DFT results

bare α-Al2O3(0001), surface Al atom (bonded to 3 O, and to Se of the adsorbate; 0.3 Å above the adsorbate-free surface's top heavy atom) beside intact adsorbed H2Se, coverage 0.73 per nm²
functional: r²SCAN on r²SCAN+rVV10 geometries
remark: at best metastable, as a reacted form is lower
Bader charge on Al in the ground state: 2.44 e
QTAIM charge of Al in the presence of the core hole, including the hole's charge: 2.76 e

AlN(0001) with 75% F coverage relative to the top-layer Al sites, surface Al atom (bonded to 3 N, and to F of the adsorbate; 1.8 Å below the adsorbate-free surface's top heavy atom; one of 2 alike) beside intact adsorbed WF6, coverage 1.00 per nm²
functional: r²SCAN on r²SCAN+rVV10 geometries
remark: the slab has an unscreened polarization field; a bond of the surface opens
Bader charge on Al in the ground state: 2.43 e
QTAIM charge of Al in the presence of the core hole, including the hole's charge: 2.77 e
range of initial-state Al 2p3/2 core-level shifts among like atoms (max − min): 0.18 eV